DFT results

Q: What does r²SCAN+rVV10 give for a full inhibitor layer of acetylacetone (enol) (bound by Hacac + OH* → C5H7O2* + H2O) on amorphous TiO<sub>2</sub> with 4.1 OH/nm² (1.46 nm² slab cell, inhibitor loading 2.0 molecules/nm²) (remark: one patch of a glass that a learned potential made; sensitive to the site)?
A: The highest occupied level of the slab (relative to vacuum) is -5.47 eV and the lowest unoccupied level of the slab (relative to vacuum) is -2.82 eV.

Q: What does r²SCAN+rVV10 give for the reaction O-H* + SiMe(OMe)3 → O-SiMe(OMe)2* + MeOH (first ligand exchange) on amorphous SiO<sub>2</sub> with a surface OH density of 4.1 nm⁻² (in-plane supercell area of 1.45 nm²) (remark: one patch of a glass that a learned potential made)?
A: The highest occupied level of the slab (after the step, with any gaseous product gone, relative to vacuum) is -7.37 eV, the lowest unoccupied level of the slab (after the step, with any gaseous product gone, relative to vacuum) is -1.63 eV and the change in the cell's outward dipole (after the step, with any gaseous product gone, from the surface before the step) is 0.22 e Å.

Q: What does r²SCAN+rVV10 give for a full inhibitor layer of methanethiol (bound by MeSH + NH2* → CH3S* + NH3) on a-Si<sub>3</sub>N<sub>4</sub> with an areal density of 4.3 per nm² for NH<sub>2</sub> and 4.3 per nm² for NH (1.16 nm² slab cell, inhibitor loading 3.4 molecules/nm²) (remark: one patch of a glass that a learned potential made; the slab has a lower form; this layer may not form)?
A: The highest occupied level of the slab (relative to vacuum) is -5.14 eV and the lowest unoccupied level of the slab (relative to vacuum) is -1.33 eV.

Q: What does HSE06//r²SCAN+rVV10 give for the clean GaAs(110) surface after uptake of 1.5 Cl atoms/nm² (surface area of 1.35 nm² per cell) (remark: r2SCAN+rVV10 missed its lab check on level shifts)?
A: The highest occupied level of the slab (relative to vacuum) is -5.77 eV and the lowest unoccupied level of the slab (relative to vacuum) is -4.28 eV.